Calculated properties

Q: What does r2SCAN give for W substituting for Ta in Ba3CaTa2O9 (P-3m1) (1 in 6)?
A: The net spin moment of the cell is 1 μB and the largest spin moment on one atom is 0.418 μB.

Q: What does rVV10 give for a N substitutional on S (site 1 of 6) in HfZrTiS6 (P3m1) (substituted fraction x = 1/24) (remark: doubtful)?
A: The net spin moment of the cell is 0.319 μB and the largest spin moment on one atom is 0.042 μB.

Task: estimate the HSE06 result for Bi substituting for Sr in rock-salt SrO (Fm-3m) (1 in 16) (remark: doubtful).
Answer: net spin moment of the cell 0.250 μB and largest spin moment on one atom 0.071 μB

Task: estimate the PBEsol+SOC result for a C substitutional on O (4-fold site) in fergusonite YNbO4 (substituted fraction x = 1/16).
Answer: net spin moment of the cell 2 μB, largest spin moment on one atom 0.683 μB and largest orbital moment on one atom, in size 0.001 μB

Q: What does WC give for O substituting for F (site 3 of 3) in BaSn2F5I (Pmma) (1 in 20) (remark: doubtful: the moment doesn't fit the electron count, so bands are partly filled on this k-mesh)?
A: The net spin moment of the cell is 0.666 μB and the largest spin moment on one atom is 0.217 μB.

Q: What does LDA give for a Pb substitutional on In in cubic double perovskite Cs2KInCl6 (substituted fraction x = 1/4) (remark: doubtful)?
A: The net spin moment of the cell is 0.000 μB and the largest spin moment on one atom is 0.000 μB.

Q: What does PBEsol give for Re substituting for Zn (site 3 of 3) in Zn3Mo2O9 (P21/m) (1 in 6)?
A: The net spin moment of the cell is 1 μB.

Task: estimate the EV93 result for a Mg substitutional on Sb (5-fold site) in a sheet of InSb2S4F (substituted fraction x = 1/8).
Answer: net spin moment of the cell 1 μB and largest spin moment on one atom 0.153 μB